First-principles data

Si (Fd-3m), cleavage along a (111) plane doped with Ga at Si sites, 1.95 Ga per nm² or 1 per 4 primitive cells of the plane, neutral cell, cut between atomic planes 2.36 Å apart
functional: r2SCAN+rVV10 on r2SCAN geometries
remark: not checked against measurements
change in the rigid work of separation per Ga atom (from the pure crystal's): -0.54 eV
peak traction (in rigid separation, estimated at r2SCAN's peak opening): 21.7 GPa
relative change in the peak traction (from the pure crystal's, estimated at r2SCAN's peak opening): -4.8 %

Co (P6_3/mmc), cleavage along a (0001) plane doped with Ga at Co sites, 4.78 Ga per nm² or 1 per 4 primitive cells of the plane, neutral cell, cut between atomic planes 1.98 Å apart
functional: r2SCAN+rVV10 on rescaled PBEsol geometries
remark: not checked against measurements
change in the rigid work of separation per Ga atom (from the pure crystal's): -0.90 eV
peak traction (in rigid separation, estimated at PBEsol's peak opening): 32.0 GPa
relative change in the peak traction (from the pure crystal's, estimated at PBEsol's peak opening): -13.2 %

aluminum nitride AlN (P6_3mc), cleavage along a (10-10) plane doped with Ga at Al sites, wurtzite structure, 1.62 Ga per nm² or 1 per 4 primitive cells of the plane, neutral cell, cut between atomic planes 1.79 Å apart, with Al and N outermost on both sides
functional: r2SCAN+rVV10 on r2SCAN geometries
remark: not checked against measurements
change in the rigid work of separation per Ga atom (from the pure crystal's): -0.43 eV
peak traction (in rigid separation, estimated at r2SCAN's peak opening): 44.9 GPa
relative change in the peak traction (from the pure crystal's, estimated at r2SCAN's peak opening): -0.9 %